Simulation summary

## Mo(OH) adsorbed on the Mo/N-terminated (001) surface of β-Mo2N
rev-vdW-DF2 results
shortest Mo(adsorbate)–Mo(surface) bond length: 2.54 Å
r(Mo–O) within the adsorbate: 1.91 Å
r(O–H) within the adsorbate: 0.97 Å

## MoH(CO)3/Mo(110)
rev-vdW-DF2 results
shortest Mo(adsorbate)–Mo(surface) bond length: 2.47 Å
closest C(ads)–Mo(surf) contact: 2.05 Å
closest O(ads)–Mo(surf) contact: 2.09 Å
closest H(ads)–Mo(surf) contact: 1.92 Å
maximum Mo-C bond length within the adsorbate: 2.40 Å
maximum C-O bond length within the adsorbate: 1.35 Å